According to r2SCAN meta-GGA, La2RuCu2 (space group C2/m) has a permittivity at 633 nm (ε1) of -0.08 and a permittivity at 633 nm (ε2) of 23.